| Compound | Symmetry | Case | Method | Remark | Electron affinity [eV] | experiment |
|---|---|---|---|---|---|---|
| CaNiP₂O₇ | P1̄ | (100) face, O termination above O and O, from the bulk band edges | HSE06 | - | 2.62 | - |
| ScIn(AsO₄)₂ | I4̄m2 | (101) face, Sc termination above 2 O, from the bulk band edges | r2SCAN | - | 3.38 | - |
| Be₂SeS | I4̄2d | (110) face, Be₂SeS termination above Be₂SeS, from the bulk band edges | r2SCAN | - | 3.13 | - |
| BaSr5O6 | C2/m | (111) surface, ending in Sr2O2 over BaSrO2, from the bulk band edges | HSE06 | - | -0.10 | - |
| RbLiF₂ | C2/c | (010) face, 2 Rb termination above F, from the bulk band edges | r2SCAN | - | -0.87 | - |
| La₂ZnTiO₆ | P2₁/c | (001) face, half a plane of La₂O₂ termination above 2 O, ZnTi, 2 O, La₂O₂ and 2 O, from the bulk band edges | HSE06 | - | 0.04 | - |
| Na3Ca3AlP4 | P63mc | (10-10) surface, ending in Ca over 2 Na, from the bulk band edges | HSE06 | - | 0.89 | - |
| vysotskite (PdS) | - | (100) face, Pd termination above 2 S, from the bulk band edges | HSE06 | - | 5.80 | - |
| ZnNi4O5 | Immm | (011) surface, ending in half a plane of Zn over O, from the bulk band edges | HSE06 | - | 1.62 | - |
| NaAlF₄ | Cmcm | (010) face, Na termination above 2 F, from the bulk band edges | r2SCAN | - | 0.65 | - |
| Ba2SrWO6 | I4/m | (001) surface, ending in SrWO4 over O, from the bulk band edges | r2SCAN | - | 2.12 | - |
| BaTiO₃ | C222₁ | (001) face, O (out of BaO₃) termination above Ti, from the bulk band edges | r2SCAN | - | 5.83 | BaTiO3 (phase not stated): electron affinity = 3.82 eV (conduction band minimum relative to vacuum) |
| ZnMnSi₂O₆ | C2/c | (100) face, O termination above O, Si, half a plane of O and ZnMn, from the bulk band edges | r²SCAN+U | - | 4.26 | - |
| La₅Gd₃O₁₂ | P1 | (011̄) face, O termination above LaO₂, from the bulk band edges | HSE06 | - | 0.09 | - |
| Sr₄Ti₃IrO₁₂ | P4/m | (110) face, Sr₄O₄ termination above 2 O, from the bulk band edges | HSE06 | - | 1.84 | - |
| MnPSe₃ | R3̄ | (011̄2) face, half a plane of Se termination above Mn, 2 Se and P, from the bulk band edges | HSE06 | - | 3.42 | - |
| C₁₂H₈Ca₂O₆ | P2₁/c | (011) face, HO (out of CHO) termination above H (out of CH), Ca, O, HO, H and O, from the bulk band edges | r²SCAN+rVV10 | - | 3.05 | - |
| Cd₄Te₃Se | P4̄3m | (110) face, Cd₂TeSe termination above Cd, from the bulk band edges | r²SCAN+rVV10 | - | 4.55 | - |
| BaCaMgF6 | P-31c | (10-10) surface, ending in Mg (out of CaMg) over 2 F, 2 F, Ca (out of CaMg) and 2 F, from the bulk band edges | r2SCAN | - | 1.22 | - |
| PbTi₂O₆ | C2/m | (001) face, O termination above Pb, from the bulk band edges | r2SCAN | - | 5.93 | - |
| C14H28CoN2O12 | P-1 | (101) surface, ending in H (out of 3 H) over H (out of C2H), O (out of C2O), H3O2 (out of H5NO2) and HO, from the bulk band edges | r²SCAN+U+rVV10 | - | 3.89 | - |
| NaBr·2H₂O | P2₁/c | (010) face, H (out of HO) termination above O (out of HO) and H, from the bulk band edges | HSE06 | - | 1.02 | - |
| Ho₂O₃ | Ia3̄ | (110) face, HoO₂ termination above O, 2 Ho, O, HoO₂ and Ho₄O₆, from the bulk band edges | HSE06 | 4f levels left out | 0.51 | - |
| Cu₂In₂Se₃S | C2 | (110) face, Cu termination above Se, from the bulk band edges | HSE06 | - | 4.69 | - |
| cubic perovskite CsSrF₃ | - | (110) face, half a plane of F termination above CsSrF, from the bulk band edges | HSE06 | - | 0.55 | - |
| Co3AsO8 | C2/m | (001) surface, ending in half a plane of As over 3 O, from the bulk band edges | r²SCAN+U | - | 5.34 | - |
| BiCrO4F | C2/m | (20-1) surface, ending in O over Bi, from the bulk band edges | HSE06 | - | 4.36 | - |
| Sr₃CuPtO₆ | C2/c | (111̄) face, Sr termination above Sr and 2 O, from the bulk band edges | HSE06 | - | 0.61 | - |
| Ba₃SrF₈ | I4/mmm | (110) face, Ba₂F₄ termination above BaSrF₄, from the bulk band edges | HSE06 | - | -0.68 | - |
| HfZrO4 | P21 | (102) surface, ending in ZrO over HfO, from the bulk band edges | HSE06 | - | 1.91 | - |
| Sr₂CaSbN | P4/mmm | (001) face, half a plane of Sr₂N termination above CaSb, from the bulk band edges | r²SCAN+rVV10 | - | 1.53 | - |
| La2MgRuO6 | R-3 | (10-14) surface, ending in 2 O over La2MgRuO2, from the bulk band edges | r2SCAN | - | 3.93 | - |